Simulation summary

When a Zn atom (with a share of the trapped electrons; neighbours O at 2.02, 2.05 and 2.08 Å; nearest metal Ga at 2.53 Å; 1.82 Å from the defect) at an O vacancy (charge 0; the missing O was bonded to 1 In, 1 Ga and 2 Zn; nearest metals Ga at 1.5 Å, Zn at 1.8 Å, In at 2.3 Å, Zn at 2.6 Å and Ga at 3.4 Å) in a-InGaZnO₄ (cooling rate 270 K/ps) is calculated with LAK on r2SCAN geometries (remark: such values missed their lab check; a learned potential made the glass; the structure isn't a minimum in HSE06; includes a lasting rearrangement of the glass; the sign means little, as η is near 1), the quadrupole coupling C_Q of ⁶⁷Zn is -12.8 MHz and the field-gradient asymmetry η is 0.92. When an ordered monolayer of the phosphonic acid C6H7O3P (R-PO(OH)2 → RPO3H* + ½ H2, R = phenyl) on Cu(111) (clean surface) (surface density 5.21 molecules per nm², 2 in each cell) is calculated with optB88-vdW on rev-vdW-DF2 geometries (remark: this kind of calculation missed its lab check; such changes were mostly too negative; noisy by about 0.05 eV), the change in work function on coating is -1.30 eV. When SiF₂N(CH₃)₂(ads) → N(CH₃)₂(ads) + SiF₂(ads) on Si-terminated t-WSi₂(112) is calculated with r2SCAN+rVV10//rev-vdW-DF2 (remark: not checked against measurements), the reaction energy (each species adsorbed separately) is 0.53 eV. We ran r2SCAN ΔSCF on r2SCAN+rVV10 geometries on a Hf atom (bonded to 4 Cl and H) of intact adsorbed HfCl4 on silicon (100) surface in the 2×1 reconstruction with one hydrogen atom bonded to each dimer atom (coverage = 0.85/nm2) (remark: not checked against measurements; less sure, as electrons probably drifted into a level that the hole pulls down; less sure for a transition metal in a compound) and found that its core-level Hf 4f7/2 binding-energy shift (relative to Hf bonded to 4 Cl in gaseous HfCl4) is -1.80 eV and its final-state (screening) part of the Hf 4f7/2 shift (relative to Hf bonded to 4 Cl in gaseous HfCl4) is -1.47 eV. We ran binary-encounter-Bethe (BEB) theory on Hartree-Fock orbitals with an ωB97M-V threshold on gaseous PEt (name: ethylphosphorus) (remark: not checked against measurements) and found that its peak total electron-impact ionization cross section is 9.45 Å² and its electron energy at the peak of the ionization cross section is 65 eV. When vapor-phase GeH₃(SiH₃) splitting into neutral GeH₃ and SiH₃ fragments is calculated with CCSD(T)//ωB97X-D3(BJ) (remark: not checked against measurements), the bond dissociation energy at 0 K is 3.10 eV. When the reaction Al(CH3)* + H* → Al* + CH4* on Al-terminated θ-CuAl2(001) is calculated with harmonic transition-state theory on optB88-vdW//rev-vdW-DF2 (remark: the same calculation in rev-vdW-DF2 missed its lab check on barriers), the log10 of the backward rate constant in s⁻¹ (300 °C, per site at unit coverages) is -4.4. We ran optB88-vdW//rev-vdW-DF2 on Mo(EtCp) adsorbed on Mo(110) (remark: the same calculation in rev-vdW-DF2 missed its lab check) and found that its formation energy (against Mo(s), CH4(g) and H2(g)) is 5.72 eV. We ran LC-ωPBE-D3(BJ)/SMD//B3LYP-D4 on hydrolysis of Si(OSiH₃)₂F–OSiH₃ (a cluster mimicking SiO₂) at the Si–O bond promoted by NH₃(aq) (extra explicit waters: 3, etchant: 1 M, mechanism: associative, path: alternative to the lowest found) (remark: this method missed its lab check) and found that its Gibbs energy barrier at 25 °C (largest rise from the reactants or any minimum reached first) is 59.7 kJ/mol. We ran r2SCAN molecular dynamics on the recoil ejection of NH from the surface of β-Si3N4(0001) with 6.0 F and 6.0 NH per nm² (kick along the outward normal to the group NH as a whole, which has 2 N-Si bonds to the surface and whose N lies 1.32 Å below the highest atom, 1.50 nm² cell at 0 K, one trajectory after a recoil of 12.06 eV) and found that its force pulling the NH back (at 65.06 fs) is 0.28 eV/Å, its force pulling the NH back (at 84.9 fs) is 0.01 eV/Å and its force pulling the NH back (at 105.01 fs) is 0.02 eV/Å. When N2 on Te's site in free-standing monolayer 2H-MoTe2 is calculated with DFT-HSE06, the most stable charge with Fermi level in mid gap is 0.00 e, the highest stable charge is 1 e and the lowest stable charge is -1 e. We ran ωB97M-V/C-PCM//B3LYP-D4 on the Si–Si oxidation reaction between the HO₂⁻ anion and the Si(SiH₃)₂F–SiH₃ molecular cluster model of silicon in water (1 M etchant, +3 explicit H2O, multi-step oxidation) (remark: this method missed its lab check; no saddle was found, so a constrained structure stands in for it) and found that its Gibbs energy of the first transition state relative to the separated reactants (Si-O forms, 25 °C) is 20.4 kJ/mol.